Computed values

At the DFT (PBEsol) level, Mo2VN3 in Cmc21 shows a density of 8.426 g/cm³, a mean distance to the nearest neighbour of 2.089 Å, a lattice constant a of 2.800 Å, a lattice constant b of 14.55 Å, a lattice constant c of 5.510 Å and a mean distance from the V site to its 6 nearest neighbours of 2.086 Å.
At the DFT (PBEsol) level, trigonal Zn5SnS6 in P3m1 shows a density of 4.234 g/cm³, a mean distance to the nearest neighbour of 2.348 Å, a lattice constant a of 3.805 Å, a lattice constant c of 19.96 Å and a mean distance from the Sn site to its 4 nearest neighbours of 2.759 Å.
At the DFT (PBEsol) level, monoclinic ZrHfSiGe in Pm shows a density of 8.809 g/cm³, a mean distance to the nearest neighbour of 2.600 Å, a lattice constant a of 5.301 Å, a lattice constant b of 3.771 Å, a lattice constant c of 7.470 Å and a β of the conventional cell of 110.7 °.
At the DFT (PBEsol) level, cubic GaMo4Se8 in F-43m ((001)-plane biaxial strain: +0.8%) shows a density of 6.888 g/cm³, a mean distance to the nearest neighbour of 2.444 Å, a shortest distance from Se to its first shell of neighbours of 2.426 Å, a longest distance from Se to its first shell of neighbours of 2.718 Å and a strain normal to the (001) plane of -0.739 %.
At the DFT (PBEsol) level, cubic GaV6Si in Pm-3 ((001)-plane biaxial strain: -1.5%) shows a density of 6.585 g/cm³, a mean distance to the nearest neighbour of 2.349 Å, a shortest distance from Si to its first shell of neighbours of 2.582 Å, a longest distance from Si to its first shell of neighbours of 2.623 Å and a strain normal to the (001) plane of 1.813 %.
According to DFT (PBEsol), cubic CoTi in Pm-3m ((001)-plane biaxial strain: -1.5%) has a density of 7.057 g/cm³, a mean distance to the nearest neighbour of 2.537 Å, a shortest distance from Co to its first shell of neighbours of 2.537 Å, a longest distance from Co to its first shell of neighbours of 2.537 Å and a strain normal to the (001) plane of 2.263 %.
In the lab, SnTe (Fm-3m) shows a density of 6.48 g/cm³ and a = 6.313 Å (300 K). At the DFT-LDA level, rock-salt SnTe in Fm-3m shows a density of 6.744 g/cm³, a mean distance to the nearest neighbour of 3.118 Å, a lattice constant a of 6.237 Å and a mean distance from the Te site to its 6 nearest neighbours of 3.118 Å.
According to DFT (PBE), Mn6Pt5Cu in Pmmm has a density of 12.77 g/cm³, a mean distance to the nearest neighbour of 2.684 Å, a lattice constant a of 2.915 Å, a lattice constant b of 6.954 Å, a lattice constant c of 8.776 Å and a mean distance from the Cu site to its 12 nearest neighbours of 2.744 Å.
According to r2SCAN meta-GGA, cubic ZrSrBaGeO6 in F-43m has a density of 6.250 g/cm³, a mean distance to the nearest neighbour of 2.119 Å, a lattice constant a of 8.017 Å and a mean distance from the Ge site to its 6 nearest neighbours of 1.918 Å.
According to DFT (PBEsol), hexagonal SnGe2 in P6/mmm has a density of 6.959 g/cm³, a mean distance to the nearest neighbour of 2.896 Å, a lattice constant a of 4.892 Å, a lattice constant c of 3.039 Å and a shortest distance from Sn to another atom of 3.039 Å.
At the DFT (PBE) level, rhombohedral Ru2TiLaO6 in R3 shows a density of 6.684 g/cm³, a mean distance to the nearest neighbour of 2.049 Å, a lattice constant a of 5.338 Å, a lattice constant c of 14.64 Å and a mean distance from the Ti site to its 6 nearest neighbours of 2.016 Å.
According to DFT (PBEsol), tetragonal Hf2SnPb3O9 in P4/mmm has a density of 9.941 g/cm³, a mean distance to the nearest neighbour of 2.212 Å, a lattice constant a of 4.113 Å, a lattice constant c of 12.26 Å and a mean distance from the Hf site to its 6 nearest neighbours of 2.056 Å.
In the lab, unstrained BaTiO3 (cubic, Pm-3m) shows a density of 6.017 g/cm³ (above 393 K). According to DFT (PBE), cubic BaTiO3 in Pm-3m (+3% biaxial strain in the (001) plane) has a density of 5.731 g/cm³, a mean distance to the nearest neighbour of 2.188 Å, a shortest distance from Ba to its first shell of neighbours of 2.858 Å, a longest distance from Ba to its first shell of neighbours of 2.928 Å and a strain normal to the (001) plane of -1.986 %.
At the r2SCAN meta-GGA level, luzonite AlGa3As4 ((001)-plane biaxial strain: +2.4%) shows a density of 4.733 g/cm³, a mean distance to the nearest neighbour of 2.479 Å, a shortest distance from Ga to its first shell of neighbours of 2.482 Å, a longest distance from Ga to its first shell of neighbours of 2.484 Å and a strain normal to the (001) plane of -2.196 %.
According to DFT (PBEsol), trigonal VZrHfSe6 in P3m1 has a density of 6.604 g/cm³, a mean distance to the nearest neighbour of 2.675 Å, a lattice constant a of 4.158 Å, a lattice constant c of 13.34 Å and a mean distance from the Se site to its first shell of neighbours of 3.065 Å.
According to DFT (PBEsol), cubic Cs2GeI6 in Fm-3m (-2.4% uniaxial deformation along [110]) has a density of 5.054 g/cm³, a mean distance to the nearest neighbour of 3.018 Å, a shortest distance from Ge to its first shell of neighbours of 2.761 Å and a longest distance from Ge to its first shell of neighbours of 2.772 Å.
According to DFT (PBEsol), trigonal Be2ZnN2 in P-3m1 has a density of 4.827 g/cm³, a mean distance to the nearest neighbour of 1.846 Å, a lattice constant a of 2.939 Å, a lattice constant c of 5.122 Å and a mean distance from the Zn site to its 6 nearest neighbours of 2.232 Å.
According to DFT-LDA, tetragonal WS3 in P-42_1m has a density of 4.728 g/cm³, a mean distance to the nearest neighbour of 2.222 Å, a lattice constant a of 9.167 Å, a lattice constant c of 4.682 Å and a mean distance from the S site to its first shell of neighbours of 2.291 Å.
According to DFT (PBEsol), tetragonal MnLaSi2 in P4/mmm has a density of 6.541 g/cm³, a mean distance to the nearest neighbour of 2.599 Å, a lattice constant a of 3.010 Å, a lattice constant c of 7.006 Å and a mean distance from the Si site to its 5 nearest neighbours of 2.465 Å.
According to DFT (PBEsol), rhombohedral HfZn2SiO6 in R3 has a density of 7.254 g/cm³, a mean distance to the nearest neighbour of 1.862 Å, a lattice constant a of 5.053 Å, a lattice constant c of 13.46 Å and a mean distance from the Si site to its 6 nearest neighbours of 1.807 Å.
According to rev-vdW-DF2, Sn3NiTe4 in R3m has a density of 6.659 g/cm³, a mean distance to the nearest neighbour of 2.835 Å, a lattice constant a of 4.125 Å, a lattice constant c of 46.97 Å and a mean distance from the Sn site to its 6 nearest neighbours of 3.066 Å.
At the DFT (PBEsol) level, orthorhombic TaPb2AlO6 in Pmm2 shows a density of 9.813 g/cm³, a mean distance to the nearest neighbour of 2.068 Å, a lattice constant a of 3.942 Å, a lattice constant b of 7.814 Å, a lattice constant c of 3.945 Å and a mean distance from the Al site to its 6 nearest neighbours of 1.956 Å.
According to DFT-LDA, tetragonal FeSrO2 in P4/mmm (alternating spin-up and spin-down (110) planes) has a density of 5.947 g/cm³ and a mean distance to the nearest neighbour of 2.035 Å.
According to DFT (PBEsol), rhombohedral ZrAl2PbO6 in R32 has a density of 7.137 g/cm³, a mean distance to the nearest neighbour of 1.971 Å, a lattice constant a of 5.296 Å, a lattice constant c of 12.88 Å and a mean distance from the Pb site to its 12 nearest neighbours of 2.674 Å.